Calculated properties

HfO2 (Pca21), Ta on Hf's site / r²SCAN with HSE06 band edges (remark: further charges may be stable) / emission bandwidth at room temperature for hole capture by a center of charge 0 0.65 eV
3R-molybdenum sulfide selenide, fluorine at the selenium position / r²SCAN+rVV10 with HSE06 band edges / photoluminescence linewidth at room temperature for recombination of a conduction-band electron with the defect in charge state +1 0.27 eV